Computed values

## PtHg2 (space group P4/mmm), +3% uniaxial strain along [110]
PET-MAD-S 1.6 (machine-learned potential) results
lowest ω_opt(Γ) (< 0 if imaginary): 50.32 cm-1